First-principles data

[PBEsol] Ge2 Pd2 Y1 [I4/mmm]: formation energy = -0.9 eV atom⁻¹